r²SCAN predicts that the (103) surface of HoGa2 (Imma) (remark: on (103)) has a barrier to splitting gaseous H2 in r2SCAN of 0 eV.